Computed values

Mg2LaAs2 (P-3m1), +4.5% biaxial strain in the (0001) plane, other dimensions held / mBEEF / density of states within about 0.2 eV of the Fermi level 0.486 states/eV per atom / energy relative to the unstrained cell 40.69 meV/atom / mean in-plane stress, positive in tension 5.545 GPa
TaNi7 (Fm-3m), -3% uniaxial strain along [110] / PBEsol / density of states within about 0.2 eV of the Fermi level 1.290 states/eV per atom / energy relative to the unstrained cell 9.611 meV/atom / uniaxial stress, positive in tension -9.662 GPa
cubic S (#221) / PBEsol / density of states within about 0.2 eV of the Fermi level 0.442 states/eV per atom
tetragonal Zn8Sn (#139) / r²SCAN / density of states within about 0.2 eV of the Fermi level 0.276 states/eV per atom
orthorhombic AlBiTe (#36) / OFR2 / density of states within about 0.2 eV of the Fermi level 0.217 states/eV per atom
triclinic CuCoCl3I (#1) / PBEsol / density of states within about 0.2 eV of the Fermi level 0.767 states/eV per atom / spin polarisation near the Fermi level -71.73 % / largest spin moment on one atom 2.457 μB
tetragonal Sr2Co2GeSi (#99), at the lattice parameters of Sr2Rh2GeSi / PBEsol / density of states within about 0.2 eV of the Fermi level 1.044 states/eV per atom
tetragonal Zr2MoGe2 (#127), at the lattice parameters of Ti2MoGe2 / AM05 / density of states within about 0.2 eV of the Fermi level 0.296 states/eV per atom
hexagonal Dy3Zn3Si2Ge (#189) / HSE06 / density of states within about 0.2 eV of the Fermi level 0.498 states/eV per atom / spin polarisation near the Fermi level 30.07 % / largest spin moment on one atom 5.118 μB
tetragonal ZrCrPt6 (#123) / BEEF-vdW / density of states within about 0.2 eV of the Fermi level 0.963 states/eV per atom / spin polarisation near the Fermi level 51.88 % / largest spin moment on one atom 3.048 μB
Hf3PdO (Cmcm) / PBEsol / density of states within about 0.2 eV of the Fermi level 0.531 states/eV per atom
tetragonal Ru4AuGa5 (#123) / r²SCAN / density of states within about 0.2 eV of the Fermi level 0.517 states/eV per atom
tetragonal Fe3B2 (#127), pressure: 6 GPa / r²SCAN / density of states within about 0.2 eV of the Fermi level 0.427 states/eV per atom / spin polarisation near the Fermi level -23.46 % / largest spin moment on one atom 2.508 μB
tetragonal BaCdMnZn2As2O2 (#107), at the lattice parameters of BaSrMnZn2As2O2 / r²SCAN / density of states within about 0.2 eV of the Fermi level 0.122 states/eV per atom / spin polarisation near the Fermi level 35.72 % / largest spin moment on one atom 4.239 μB
tetragonal Cr5Au3 (#123) / PBEsol+SOC (remark: doubtful: the run may have ended in a false, metastable or unconverged electronic or spin state) / density of states within about 0.2 eV of the Fermi level 1.090 states/eV per atom / largest spin moment on one atom 3.160 μB
tetragonal SbTeO (#139) / LDA / density of states within about 0.2 eV of the Fermi level 0.231 states/eV per atom
monoclinic La4NiPt3Sn2 (#8) / LDA (VWN) / density of states within about 0.2 eV of the Fermi level 0.724 states/eV per atom
rhombohedral MgTi3Ni4 (#166) / vdW-DF-C09 / density of states within about 0.2 eV of the Fermi level 0.948 states/eV per atom
tetragonal W2B (#140) / LDA / density of states within about 0.2 eV of the Fermi level 0.590 states/eV per atom
rhombohedral YPd4Cu2Si (#166), under biaxial strain of +0.75% in the (0001) plane / r2SCAN+D3(BJ)-ATM+SOC / density of states within about 0.2 eV of the Fermi level 0.444 states/eV per atom / energy relative to the unstrained cell 1.195 meV/atom / mean in-plane stress, positive in tension 1.694 GPa
tetragonal Ta4RuFe3 (#123) / HSE06 / density of states within about 0.2 eV of the Fermi level 0.550 states/eV per atom / spin polarisation near the Fermi level 28.60 % / largest spin moment on one atom 2.531 μB
tetragonal Sr2CuPd3P4 (#115) / PBEsol / density of states within about 0.2 eV of the Fermi level 0.351 states/eV per atom
tetragonal SmB5C (#99), under biaxial strain of +0.5% in the (001) plane / PBEsol / density of states within about 0.2 eV of the Fermi level 1.416 states/eV per atom / spin polarisation near the Fermi level 91.38 % / largest spin moment on one atom 5.505 μB / energy relative to the unstrained cell 0.665 meV/atom / mean in-plane stress, positive in tension 2.375 GPa
epsilon-Ti2N, uniaxial [001] strain of -1.5% / WC / density of states within about 0.2 eV of the Fermi level 0.482 states/eV per atom